First-principles data

With r2SCAN, we obtain for CaMg14Hf (P-6m2, No. 187) a mean Bader basin volume (Ca) of 16.1 Å³, a mean Bader basin volume (Mg) of 19.4 Å³ and a mean Bader basin volume (Hf) of 88.0 Å³. With r2SCAN+rVV10, we obtain for Tl2PbHgCl4 (C2/m, No. 12) a mean Bader basin volume (Tl) of 28.4 Å³, a mean Bader basin volume (Pb) of 23.9 Å³, a mean Bader basin volume (Hg) of 34.3 Å³ and a mean Bader basin volume (Cl) of 30.3 Å³. Calculations on Cs4AgIBr2 (P2/m, No. 10) with r2SCAN+rVV10 yield a mean Bader basin volume (Cs) of 42.5 Å³, a mean Bader basin volume (Ag) of 57.6 Å³, a mean Bader basin volume (I) of 63.0 Å³ and a mean Bader basin volume (Br) of 49.5 Å³. With r2SCAN, we obtain for Sc3NiPd2Ga3 (P-62m, No. 189) a mean Bader basin volume (Sc) of 10.8 Å³, a mean Bader basin volume (Ni) of 15.9 Å³, a mean Bader basin volume (Pd) of 23.2 Å³ and a mean Bader basin volume (Ga) of 18.0 Å³. Calculations on YGaSi (P63/mmc, No. 194) with r2SCAN yield a mean Bader basin volume (Y) of 16.2 Å³, a mean Bader basin volume (Ga) of 20.0 Å³ and a mean Bader basin volume (Si) of 22.6 Å³. Calculations on RbKNa2Te2 (P4mm) with r2SCAN+rVV10 yield a mean Bader basin volume (Rb) of 31.8 Å³, a mean Bader basin volume (K) of 25.8 Å³, a mean Bader basin volume (Na) of 10.6 Å³ and a mean Bader basin volume (Te) of 66.5 Å³. Calculations on BaBePuN3 (P21/m, No. 11) with r2SCAN yield a mean Bader basin volume (Ba) of 25.2 Å³, a mean Bader basin volume (Be) of 1.6 Å³, a mean Bader basin volume (Pu) of 16.1 Å³ and a mean Bader basin volume (N) of 16.5 Å³. Calculations on C18H16S2 (P-1) with r2SCAN+rVV10 yield a mean Bader basin volume (C) of 9.8 Å³, a mean Bader basin volume (H) of 6.6 Å³ and a mean Bader basin volume (S) of 23.1 Å³. Calculations on Cu2ZnAl (Pmm2, No. 25) with r2SCAN yield a mean Bader basin volume (Cu) of 14.7 Å³, a mean Bader basin volume (Zn) of 12.8 Å³ and a mean Bader basin volume (Al) of 8.7 Å³. Calculations on Ti2Rh3 (I4/mmm, No. 139) with r2SCAN yield a mean Bader basin volume (Ti) of 9.0 Å³ and a mean Bader basin volume (Rh) of 18.4 Å³. Calculations on Sr2NiZn3Ga4 (P-4m2) with r2SCAN yield a mean Bader basin volume (Sr) of 18.8 Å³, a mean Bader basin volume (Ni) of 17.9 Å³, a mean Bader basin volume (Zn) of 18.9 Å³ and a mean Bader basin volume (Ga) of 20.9 Å³. Calculations on C10H13CuN3O7 (P-1, No. 2) with r2SCAN+rVV10 yield a mean Bader basin volume (N) of 13.1 Å³, a mean Bader basin volume (H) of 3.6 Å³, a mean Bader basin volume (Cu) of 10.5 Å³, a mean Bader basin volume (C) of 8.9 Å³ and a mean Bader basin volume (O) of 17.2 Å³. Calculations on FePt8Ga2 (C2/m, No. 12) with r2SCAN yield a mean Bader basin volume (Fe) of 9.9 Å³, a mean Bader basin volume (Pt) of 16.8 Å³ and a mean Bader basin volume (Ga) of 10.1 Å³. With r2SCAN, we obtain for VMoZn4 (F-43m) a mean Bader basin volume (V) of 12.3 Å³, a mean Bader basin volume (Mo) of 18.3 Å³ and a mean Bader basin volume (Zn) of 13.2 Å³. Calculations on CoFeAlO4 (P41, No. 76) with r2SCAN+U yield a mean Bader basin volume (Co) of 8.6 Å³, a mean Bader basin volume (Fe) of 7.3 Å³, a mean Bader basin volume (Al) of 3.7 Å³ and a mean Bader basin volume (O) of 12.7 Å³. With r2SCAN, we obtain for V14CrIr (Cmmm, No. 65) a mean Bader basin volume (V) of 12.5 Å³, a mean Bader basin volume (Cr) of 13.8 Å³ and a mean Bader basin volume (Ir) of 22.1 Å³. Calculations on Ca3Ga4Ge2 (P-62m) with r2SCAN yield a mean Bader basin volume (Ca) of 14.0 Å³, a mean Bader basin volume (Ga) of 22.4 Å³ and a mean Bader basin volume (Ge) of 29.8 Å³. With r2SCAN, we obtain for Fe3Al (Fm-3m) a mean Bader basin volume (Fe) of 13.7 Å³ and a mean Bader basin volume (Al) of 7.3 Å³. With r2SCAN+rVV10, we obtain for C4H4AgF4N2NbO (Cmce) a mean Bader basin volume (F) of 15.9 Å³. Calculations on La6NiIr2 (P21/c, No. 14) with r2SCAN yield a mean Bader basin volume (La) of 29.6 Å³, a mean Bader basin volume (Ni) of 24.7 Å³ and a mean Bader basin volume (Ir) of 35.2 Å³. Calculations on HfAsSe (Immm, No. 71) with r2SCAN yield a mean Bader basin volume (Hf) of 13.3 Å³, a mean Bader basin volume (As) of 22.9 Å³ and a mean Bader basin volume (Se) of 24.3 Å³. Calculations on ThRh2Ge2 (I4/mmm, No. 139) with r2SCAN yield a mean Bader basin volume (Th) of 21.8 Å³, a mean Bader basin volume (Rh) of 18.1 Å³ and a mean Bader basin volume (Ge) of 16.2 Å³. With r2SCAN, we obtain for Ca3Pt4In7 (C2/m, No. 12) a mean Bader basin volume (Ca) of 14.4 Å³, a mean Bader basin volume (Pt) of 28.9 Å³ and a mean Bader basin volume (In) of 22.1 Å³. Calculations on Ti6GaAl5 (P2/m, No. 10) with r2SCAN yield a mean Bader basin volume (Ti) of 12.8 Å³, a mean Bader basin volume (Ga) of 21.7 Å³ and a mean Bader basin volume (Al) of 18.7 Å³. Calculations on beta-K3AlF6 with r2SCAN yield a mean Bader basin volume (K) of 18.9 Å³, a mean Bader basin volume (Al) of 3.0 Å³ and a mean Bader basin volume (F) of 15.2 Å³. With r2SCAN+rVV10, we obtain for TiSnSe4 (C2/m, No. 12) a mean Bader basin volume (Ti) of 9.8 Å³, a mean Bader basin volume (Sn) of 16.5 Å³ and a mean Bader basin volume (Se) of 30.0 Å³. Calculations on ZrNi4P2 (P42/mnm, No. 136) with r2SCAN yield a mean Bader basin volume (Zr) of 12.8 Å³, a mean Bader basin volume (Ni) of 10.7 Å³ and a mean Bader basin volume (P) of 14.5 Å³. With r2SCAN+U, we obtain for Rb2ZnPu3O12 (P-1, No. 2) a mean Bader basin volume (Rb) of 31.0 Å³, a mean Bader basin volume (Zn) of 8.4 Å³, a mean Bader basin volume (Pu) of 13.5 Å³ and a mean Bader basin volume (O) of 16.1 Å³. Calculations on Ba2ZnBiAs (Cmc21, No. 36) with r2SCAN+rVV10 yield a mean Bader basin volume (Ba) of 30.4 Å³, a mean Bader basin volume (Zn) of 20.4 Å³, a mean Bader basin volume (Bi) of 47.7 Å³ and a mean Bader basin volume (As) of 40.5 Å³. With r2SCAN+U, we obtain for Ag6CuF12 (P-1, No. 2) a mean Bader basin volume (Ag) of 16.9 Å³, a mean Bader basin volume (Cu) of 8.6 Å³ and a mean Bader basin volume (F) of 13.3 Å³. Calculations on Cu2InSn (Pmm2, No. 25) with r2SCAN yield a mean Bader basin volume (Cu) of 13.9 Å³, a mean Bader basin volume (In) of 21.5 Å³ and a mean Bader basin volume (Sn) of 25.1 Å³. Calculations on Cs2LaCeSe4 (P-3m1, No. 164) with r2SCAN+rVV10 yield a mean Bader basin volume (Cs) of 38.9 Å³, a mean Bader basin volume (La) of 22.5 Å³, a mean Bader basin volume (Ce) of 21.9 Å³ and a mean Bader basin volume (Se) of 39.9 Å³.